First-principles data

crystal & space group & system & method & remark & result \\
\hline
hexagonal WSe$_{2}$ & P6$_{3}$/mmc, No. 194 & neutral interstitial selenium, under -1.2% of biaxial strain in the (0001) plane, 24-atom cell & PBE+D3(BJ) & - & largest displacement magnitude among host-lattice atoms 0.326 Å \\
In2GaAl3N6 & Cm & neutral N vacancy (next to 3 Al and 1 Ga), 36-atom cell & revPBE+D3 & doubtful: the moment doesn't fit the electron count, so bands are partly filled on this k-mesh & total magnetic moment per cell 0.850 Bohr magnetons; largest on-site spin moment 0.163 Bohr magnetons \\